{"compound": "Zr₄AuCu", "space_group": "I422", "method": "EAM (force field)", "C11 [GPa]": 112.9, "C12 [GPa]": 117.6, "C13 [GPa]": 93.99, "C33 [GPa]": 150.0, "C44 [GPa]": 30.59}
{"compound": "Au2SnIn", "space_group": "Fm-3m", "method": "PET-OMat-S (machine-learned potential)", "C11 [GPa]": 67.63, "C12 [GPa]": 70.92, "C13 [GPa]": 66.33, "C33 [GPa]": 72.83, "C44 [GPa]": -1.41}